Calculated properties

r2SCAN+rVV10 predicts that the reaction SiCl4(g) + H* → SiCl3* + HCl(g) (exchange with a surface group; the two bonds swap partners) at a surface Si atom on hydrogen-terminated Si(111) surface (1.15 nm² supercell) has a ΔZPE‡ relative to the adsorbed pre-reaction complex of -0.09 eV, a vibrational zero-point contribution to the saddle-point energy relative to the reactants at infinite separation of -0.08 eV, a change in zero-point energy upon adsorption, before any reaction of 0.01 eV and a ΔZPVE from isolated reactants to isolated products of -0.05 eV.
r2SCAN+rVV10 gives the etch step (*O)3Si(OH) + H2O(g) → (*O)2Si(OH)2 + *OH (H2O breaking the Si-O back bond) on a-SiO2 with a free-OH surface coverage of 1.4 groups/nm² (at the Si atom initially coordinated to four O atoms at 1.62, 1.64, 1.64 and 1.66 Å, breaking the 1.66 Å bond, 1.45 nm² supercell) (remark: one patch of a glass that a learned potential made; one site of one small amorphous model; other bonds change too; the surface is metastable, as it has a lower form) a vibrational zero-point correction to ΔE‡ with respect to the pre-reaction adsorption complex of -0.02 eV, a transition-state ZPVE relative to that of the separated reactants of 0.13 eV and a ZPE correction to the reaction energy (separated reactants → product) of 0.12 eV.
r2SCAN+rVV10 predicts that the etch step (*Si)2Si(OH)2 + H2O(g) → (*Si)Si(OH)3 + *SiH (H2O breaking the Si-Si back bond; once the site has reacted with 1 H2O) on dimerized Si0.5Ge0.5(100)-(2×1) with all dimer atoms singly capped by hydrogen (initial coordination shell of Si: two O at 1.64 and 1.65 Å, two Si at 2.36 and 2.36 Å, rupture of the 2.36 Å bond, supercell area 1.22 nm²) (remark: one random arrangement of the alloy) has a vibrational zero-point correction to ΔE‡ with respect to the pre-reaction adsorption complex of -0.01 eV, a transition-state ZPVE relative to that of the separated reactants of 0.09 eV, a ΔE_ZPE of adsorption into the pre-reaction state of 0.1 eV and a ZPE correction to the reaction energy (separated reactants → product) of 0.02 eV.